Simulation summary

1. tetragonal Zr4NbC4 (I4/m): PBEsol elastic stiffness coefficient c33 403.4 GPa, elastic stiffness coefficient c44 112.2 GPa, νH 0.230, isotropic aggregate VP 7.510 km s⁻¹, vt (polycrystal) 4.447 km s⁻¹, Debye temperature from elastic constants 612.5 K